{"compound": "RuRe3V12", "space_group": "Pm-3m", "method": "DFT-r2SCAN", "volume [Å³ per atom]": 13}